r²SCAN run on Sn4SbAs2 (I-42m), (101) surface, 5.2 Å film finished: surface energy γ = 0.5 J/m²